{"formula": "antimony cluster (n = 6) on a bare TaN(100) substrate in the distorted cubic phase", "case": "lowest form found, unreacted with the surface", "xc": "r2SCAN+rVV10", "remark": "this method missed its lab check; a larger cell may hold a lower, longer shape; the slab's magnetism may be an artefact; a soft, vacancy-free slab, unlike the real crystal", "adatom detachment energy (one atom, final state an isolated adatom) [eV]": 0.83}
{"formula": "a 4-atom Rh cluster on bare β-Si3N4(0001)", "case": "lowest form found, unreacted with the surface", "xc": "r2SCAN+rVV10", "remark": "this method missed its lab check; an atom lies within the surface; the surface is metastable, as it has a lower form", "adatom detachment energy (one atom, final state an isolated adatom) [eV]": -0.38}